First-principles data

The reaction O-H* + Hf(NMe2)4 → O-Hf(NMe2)3* + HNMe2 (Hf(NMe2)4 = tetrakis(dimethylamido)hafnium) at a full inhibitor layer of aniline (bound by aniline + OH* → C6H6N* + H2O; 4.6 per nm²), less one molecule per cell, on hydroxylated monoclinic HfO2(-111) slab with a terminal OH density of 2.3 nm⁻² and a bridging OH density of 2.3 nm⁻² (1.31 nm² cell) was studied in HSE06-D3(BJ)//r²SCAN+rVV10 (remark: not checked against measurements), where its reaction energy between isolated reactants and isolated products equals 1.41 eV.